Computed values

With GGA-PBE, we obtain for tetragonal ordered Sc$_{0.5}$In$_{0.5}$N (P4/mmm) (under uniaxial strain of +3.6% in the [110] direction, other dimensions fixed) (remark: doubtful) a frequency of the lowest Γ-point optical mode (negative values denote imaginary frequencies) of -65.27 cm-1.
Calculations on monoclinic TiC$_{3}$O$_{8}$ (C2) with MACE-MPA-0 (machine-learned potential) yield a frequency of the lowest Γ-point optical mode (negative values denote imaginary frequencies) of 115.8 cm-1.
Calculations on trigonal Sc$_{2}$AlN$_{3}$ (P-3m1) (uniaxial strain ∥ [1-100]: +1%) with GGA-PBEsol yield a frequency of the lowest Γ-point optical mode (negative values denote imaginary frequencies) of 182.5 cm-1.
With GGA-PBEsol, we obtain for hexagonal LuGaO$_{3}$ (P6$_{3}$/mmc) (under uniaxial strain of -3.6% in the [1-100] direction, other dimensions fixed) a frequency of the lowest Γ-point optical mode (negative values denote imaginary frequencies) of 72.30 cm-1.
Calculations on Ta3Nb5C8 (P3m1) with PET-OMat-S (machine-learned potential) yield a frequency of the lowest Γ-point optical mode (negative values denote imaginary frequencies) of 31.88 cm-1.
With PBE+D3(BJ), we obtain for monoclinic SnZrS$_{2}$Se$_{2}$ (P2/m) a frequency of the lowest Γ-point optical mode (negative values denote imaginary frequencies) of 36.81 cm-1.
With GGA-PBEsol, we obtain for orthorhombic CoCu (Pmmn) a frequency of the lowest Γ-point optical mode (negative values denote imaginary frequencies) of 137.2 cm-1.
With r²SCAN, we obtain for monoclinic NiTi (under biaxial strain of -4.5% in the (010) plane, other dimensions fixed) a frequency of the lowest Γ-point optical mode (negative values denote imaginary frequencies) of 167.4 cm-1.
Calculations on a sheet of BiSbSe2Te (+2% biaxial strain in its plane) with MACE-MPA-0 (machine-learned potential) yield a frequency of the lowest Γ-point optical mode (negative values denote imaginary frequencies) of 41.63 cm-1.
With PET-MAD-S 1.6 (machine-learned potential), we obtain for tetragonal CoAgZn$_{2}$ (P4/mmm) (biaxial ε$_{∥}$ = +0.5%, (001) plane) a frequency of the lowest Γ-point optical mode (negative values denote imaginary frequencies) of 94.15 cm-1.
With r²SCAN, we obtain for anatase HfO$_{2}$ (I4$_{1}$/amd) (biaxial ε$_{∥}$ = +0.5%, (001) plane) a frequency of the lowest Γ-point optical mode (negative values denote imaginary frequencies) of 119.2 cm-1.
Calculations on monoclinic Hg$_{2}$ZnTe$_{3}$ (C2) with GGA-PBE yield a frequency of the lowest Γ-point optical mode (negative values denote imaginary frequencies) of 22.03 cm-1.
With MACE-MPA-0 (machine-learned potential), we obtain for tetragonal ordered Ta$_{0.5}$Nb$_{0.5}$Co$_{3}$ (P4/mmm) a frequency of the lowest Γ-point optical mode (negative values denote imaginary frequencies) of 120.4 cm-1.
Calculations on wurtzite AlSb with LDA yield a frequency of the lowest Γ-point optical mode (negative values denote imaginary frequencies) of 44.45 cm-1.
Calculations on PbSi7 (Amm2) with GFN1-xTB (tight binding) yield a frequency of the lowest Γ-point optical mode (negative values denote imaginary frequencies) of 19.54 cm-1.
With MACE-MPA-0 (machine-learned potential), we obtain for B20 CoSi (P213) (on the lattice of CoGe) a frequency of the lowest Γ-point optical mode (negative values denote imaginary frequencies) of 91.75 cm-1.